DFT (r2SCAN) run on orthorhombic Bi2Pt2HfMg (space group Fdd2), Nb substituting for Hf, 1-in-4 replacement finished: substitution energy = 1.73 eV
r²SCAN+D3(BJ) run on rhombohedral GaS (space group R-3m), Sc substituting for Ga, 1-in-14 replacement finished: substitution energy = -1.35 eV
LAK run on orthorhombic MgHOF (space group Pnma), N substituting for O, 1-in-8 replacement (remark: doubtful: it includes the strain energy of another functional's geometry) finished: substitution energy = 5.32 eV
DFT-PBEsol run on B-Ta2O5, Au substituting for Ta, 1-in-12 replacement finished: substitution energy = 11.56 eV